Formula; System; Functional; Remark; Result
(2×1)-reconstructed Si(100) surface with each dimer atom capped by a single H; "etch step (*Si)2(*SiH)SiH + HCl(g) → (*Si)2SiHCl + *SiH2 (HCl breaking the Si-Si dimer bond; doped with As; As in place of a subsurface Si, two bonds from the site), 1.18 nm² supercell"; r²SCAN+rVV10; "a state is metallic, and so sensitive to the k-mesh; its k-points omit Γ, so the gap may be too wide"; calculated gap of the thin slab with its surface states (before the step) 0.00 eV
H-covered Si(001)-2×1, strained by +1.5% in its plane; neutral Sn atom on Si's site, 2.44 nm² cell; HSE06-D3(BJ)//r²SCAN+rVV10; its k-points omit Γ, so the gap may be too wide; "calculated gap of the thin slab with its surface states (with Sn in the top atomic layer) 1.68 eV; highest occupied level of the slab (with Sn in the top atomic layer, relative to vacuum) -5.23 eV; lowest unoccupied level of the slab (with Sn in the top atomic layer, relative to vacuum) -3.55 eV; calculated gap of the thin slab with its surface states (with Sn in the second atomic layer) 1.69 eV; highest occupied level of the slab (with Sn in the second atomic layer, relative to vacuum) -5.22 eV; lowest unoccupied level of the slab (with Sn in the second atomic layer, relative to vacuum) -3.54 eV"
a-SiO2 (4.1 OH/nm²); "etch step (*O)2SiCl2 + HF(g) → (*O)SiCl2F + *OH (HF breaking the Si-O back bond; once the site has reacted with 1 HCl), Si site with initial bond lengths Si-O 1.60, 1.61 Å and Si-Cl 2.02, 2.04 Å, breaking the 1.61 Å bond, 1.45 nm² cell"; HSE06-D3(BJ)//r²SCAN+rVV10; "one patch of a glass that a learned potential made; one site of one small amorphous model; the surface is metastable, as it has a lower form"; "calculated gap of the thin slab with its surface states (before the step) 7.42 eV; highest occupied level of the slab (before the step, relative to vacuum) -8.91 eV; lowest unoccupied level of the slab (before the step, relative to vacuum) -1.50 eV; calculated gap of the thin slab with its surface states (at the transition state) 7.40 eV; calculated gap of the thin slab with its surface states (with the products adsorbed) 7.49 eV"
silicon (001)-2x1 passivated with hydrogen except at the sites involved; "reaction SnH3* + H* → SnH2* + H2(g) (elimination from an adsorbed fragment; the group's H leaves with the other site's H) at the two atoms of one dimer (Ge-SnH3 and Ge-H), 2.36 nm² surface cell"; HSE06-D3(BJ)//r²SCAN+rVV10; "its k-points omit Γ, so the gap may be too wide; the path's product lies well above the lowest"; "calculated gap of the thin slab with its surface states (after the step, with any gaseous product gone) 1.08 eV; highest occupied level of the slab (after the step, with any gaseous product gone, relative to vacuum) -5.18 eV; lowest unoccupied level of the slab (after the step, with any gaseous product gone, relative to vacuum) -4.09 eV"
otherwise H-terminated 4H-SiC(000-1); "reaction SiH3* + H* → SiH2* + H2(g) (elimination from an adsorbed fragment; the group's H leaves with the other site's H) at two neighbouring top atoms (C-SiH3 and C-H), 0.98 nm² surface cell"; HSE06-D3(BJ)//r²SCAN+rVV10; its k-points omit Γ, so the gap may be too wide; "calculated gap of the thin slab with its surface states (before the step) 3.81 eV; highest occupied level of the slab (before the step, relative to vacuum) -4.96 eV; lowest unoccupied level of the slab (before the step, relative to vacuum) -1.14 eV; calculated gap of the thin slab with its surface states (at the transition state) 3.07 eV; calculated gap of the thin slab with its surface states (after the step, with any gaseous product gone) 3.79 eV; highest occupied level of the slab (after the step, with any gaseous product gone, relative to vacuum) -4.93 eV"
bare p(2×2)-reconstructed Ge(100) surface (buckled dimers); etch step XeF2(g) → 2 F (each on 1 Ge) + Xe (near the surface, with no covalent bond to it) (XeF2 breaking its Xe-F bond), 1.28 nm² supercell; HSE06-D3(BJ)//r²SCAN+rVV10; its k-points omit Γ, so the gap may be too wide; "calculated gap of the thin slab with its surface states (before the step) 0.75 eV; highest occupied level of the slab (before the step, relative to vacuum) -5.09 eV; lowest unoccupied level of the slab (before the step, relative to vacuum) -4.34 eV; calculated gap of the thin slab with its surface states (with the products adsorbed) 0.78 eV"
non-crystalline Si3N4 with areal densities of 4.3 fluorine atoms/nm² and 4.3 NH groups/nm²; "etch step (*N)2SiF2 + HF(g) + H2O(g) → (*N)SiF3 + *NH + H2O(g) (HF breaking the Si-N back bond, with H2O as the proton's relay; once the site has reacted with 1 HF), Si site with initial bond lengths Si-F 1.58, 1.58 Å and Si-N 1.72, 1.74 Å, breaking the 1.72 Å bond, 1.16 nm² cell"; HSE06-D3(BJ)//r²SCAN+rVV10; "its edge-sharing tetrahedra may be unusually reactive; one patch of a glass that a learned potential made; one site of one small amorphous model; the surface is metastable, as it has a lower form"; "calculated gap of the thin slab with its surface states (after the step, with any gaseous product gone) 5.07 eV; highest occupied level of the slab (after the step, with any gaseous product gone, relative to vacuum) -6.73 eV; lowest unoccupied level of the slab (after the step, with any gaseous product gone, relative to vacuum) -1.66 eV"
H-covered AlN(0001)-2×2 with N adatoms; neutral Ga atom on Al's site, 1.00 nm² cell; HSE06-D3(BJ)//r²SCAN+rVV10; its k-points omit Γ, so the gap may be too wide; "calculated gap of the thin slab with its surface states (with Ga in the top atomic layer (a covered site)) 5.00 eV; highest occupied level of the slab (with Ga in the top atomic layer (a covered site), relative to vacuum) -6.73 eV; lowest unoccupied level of the slab (with Ga in the top atomic layer (a covered site), relative to vacuum) -1.73 eV; calculated gap of the thin slab with its surface states (with Ga in the top atomic layer (a site that bears an adatom)) 4.93 eV; highest occupied level of the slab (with Ga in the top atomic layer (a site that bears an adatom), relative to vacuum) -6.79 eV; lowest unoccupied level of the slab (with Ga in the top atomic layer (a site that bears an adatom), relative to vacuum) -1.87 eV"
uncovered AlN (10-10) crystal face; etch step CH2F2(g) → CH2 (on 1 N) + 2 F (each on 1 Al) (CH2F2 breaking its C-F bond), 0.93 nm² supercell; HSE06-D3(BJ)//r²SCAN+rVV10; -; "calculated gap of the thin slab with its surface states (before the step) 3.89 eV; highest occupied level of the slab (before the step, relative to vacuum) -6.34 eV; lowest unoccupied level of the slab (before the step, relative to vacuum) -2.45 eV; calculated gap of the thin slab with its surface states (at the transition state) 2.49 eV; calculated gap of the thin slab with its surface states (with the products adsorbed) 3.98 eV"
fluorinated rutile GeO2(110), with 5.6 terminal F and 5.6 bridging F per nm²; etch step *GeF2 + HF(g) → *GeF2-F + H (on 1 O) (HF splitting its H-F bond), at a site with one Ge that starts bonded to O at 1.84, O at 1.84, O at 1.86, O at 1.86, F at 1.92 and F at 1.92 Å, 1.07 nm² cell; HSE06-D3(BJ)//r²SCAN+rVV10; sensitive to the slab's thickness; "calculated gap of the thin slab with its surface states (before the step) 4.05 eV; highest occupied level of the slab (before the step, relative to vacuum) -10.79 eV; lowest unoccupied level of the slab (before the step, relative to vacuum) -6.74 eV"
clean AlN(11-20) slab; neutral P atom on N's site, 1.07 nm² surface cell; HSE06-D3(BJ)//r²SCAN+rVV10; its k-points omit Γ, so the gap may be too wide; "calculated gap of the thin slab with its surface states (with P in the third atomic layer) 4.09 eV; highest occupied level of the slab (with P in the third atomic layer, relative to vacuum) -5.95 eV; lowest unoccupied level of the slab (with P in the third atomic layer, relative to vacuum) -1.86 eV; calculated gap of the thin slab with its surface states (with P in the fourth atomic layer) 4.17 eV; highest occupied level of the slab (with P in the fourth atomic layer, relative to vacuum) -5.99 eV; lowest unoccupied level of the slab (with P in the fourth atomic layer, relative to vacuum) -1.82 eV"
clean TiO2 anatase (101); "etch step *TiBr2 + HBr(g) → *TiBr2-Br + H (on 1 O) (HBr splitting its H-Br bond; once the site has reacted with 2 HBr), 1.16 nm² supercell"; HSE06-D3(BJ)//r²SCAN+rVV10; "the reference surface relaxed to a lower form; the saddle covers only a later part of the step; the site starts with other ligands than the equation's"; calculated gap of the thin slab with its surface states (at the transition state) 2.81 eV